In$_2$SeS (Pmn2$_1$) was studied in DFT-PBEsol, where its heat of formation equals -0.50 eV per atom.